DFT results

- CCHC(CHC)CHC/Co(0001) adsorption system: r²SCAN+rVV10//rev-vdW-DF2 (remark: the same calculation in rev-vdW-DF2 missed its lab check; its magnetic state may differ from rev-vdW-DF2's) formation energy ΔE$_{f}$ with respect to gaseous CH$_{4}$ and H$_{2}$ 10.12 eV
- BF$_{3}$ at the β-Si$_{3}$N$_{4}$(0001) surface with F and NH densities of 6.0 and 6.0 per nm², intact molecule, surface coverage 0.67 nm^-2: r²SCAN+rVV10 surface distortion energy 0.02 eV, adsorbate distortion energy 0.02 eV, interaction energy of adsorbate and substrate frozen in their adsorbed geometries -0.43 eV, nonlocal dispersion component of E$_{ads}$ -0.17 eV, ZPE change on adsorption 0.02 eV, maximum adsorbate vibrational wavenumber (harmonic approximation) 1473 cm^-1
- otherwise clean Si(001)-2×1 under −1.5% in-plane strain, reaction GeH3* → GeH2* + H* (decomposition of an adsorbed fragment; the group's H moves to a surface Si atom that is three or more bonds from its site, and its Ge atom bonds to a surface Si atom that is bonded to its site) at the two atoms of one dimer (Si-GeH3 and Si-H), 2.29 nm² surface cell: r²SCAN+rVV10 (remark: a bare dimer is flat rather than buckled in some state; other bonds change too; the path was followed in a higher electronic state) zero-point energy correction to the reaction energy 0.01 eV
- Au (Fm-3m), coherent twin boundary on (111), under 3% tensile strain along the plane's normal, counting the work against that constant stress: RPBE on r²SCAN geometries (remark: not checked against measurements) planar fault energy 3.7 mJ/m²
- low quartz (silicon(IV) oxide), C–Sn defect pair (C$_{O}$–Sn$_{Si}$), charge +1, spin 1/2, about C1 symmetry, nucleus: O with 2 Si at 1.62 Å, 3.04 Å from the atom with the most spin: HSE06 (remark: this charge is never the stable one) p-orbital spin population in the atom's PAW sphere 0.004 electrons
- EtSH adsorbed on bare monoclinic HfO2(-111), intact molecule, surface coverage 0.76 nm^-2: RPA@PBEsol//r²SCAN+rVV10 (remark: not checked against measurements; at best metastable, as a reacted form is lower in r2SCAN+rVV10) energy of adsorption, negative when adsorption is favorable -0.96 eV
- rock-salt magnesium monoxide, Ni-on-Mg substitution (Ni$_{Mg}$): HSE06 closest nickel–oxygen distance, charge state -1 2.16 angstrom, off-center distance of the Ni dopant, charge state -1 0.00 angstrom
- indium gallium zinc oxide (InGaZnO$_{4}$) (P2/m), Mg–F defect pair (Mg$_{Zn}$–F$_{i}$), Ga and Zn ordered in rows, charge 0, spin 1/2, about C1 symmetry, nucleus: In with 6 O at 2.16 to 2.23 Å, 5.09 Å from the atom with the most spin: r²SCAN on HSE06 geometries (remark: a lower, rearranged state exists) quadrupolar coupling constant C$_{Q}$ of ¹¹⁵In 184 MHz, atomic spin population (Voronoi partitioning) -0.001 electrons
- RhCl(PF3)2* + Si* -> Rh(PF3)2* + SiCl* on Rh (111): optB88-vdW//rev-vdW-DF2 (remark: this method puts whole depositions too far uphill) energy of reaction with all species adsorbed separately -0.15 eV
- w-Al$_{0.75}$Sc$_{0.25}$N:In with In at 16.7% of cation sites, zero external stress, random alloy modelled by one Al$_{28}$Sc$_{12}$In$_{8}$N$_{48}$ SQS, no domain walls: PBEsol (remark: not checked against measurements) elastic stiffness C$_{11}$ 282 GPa, elastic stiffness C$_{12}$ 135 GPa, elastic stiffness C$_{13}$ 120 GPa, elastic stiffness C$_{33}$ 228 GPa, elastic stiffness C$_{44}$ 82 GPa
- adsorbate-free Ru(0001), surface Ru atom (bonded to 9 Ru, and to N of the adsorbate; 0.1 Å above the adsorbate-free surface's top heavy atom; one of 3 alike) beside intact adsorbed NH, at a coverage of 0.99/nm²: RPBE ΔSCF on r²SCAN+rVV10 geometries Ru 3d5/2 XPS peak position on a Fermi-referenced binding-energy scale calibrated with one measured line 279.90 eV, ΔE$_{B}$(Ru 3d5/2) relative to the substrate line -0.10 eV
- Ir (Fm-3m), Ga on Ir's site at the 1/2⟨110⟩ edge dislocation, Burgers vector 1/2⟨110⟩, line along ⟨112⟩, glide plane (111), one defect per 9.4 Å of line: PBEsol Ga nearest-neighbour distance at the dislocation core 2.55 angstrom, q_Löwdin(Ga) at the dislocation core -0.76 e, distance r from the core center, most stable site 3.4 angstrom, excess Voronoi volume of its most stable site in the clean dislocation core 8.3 %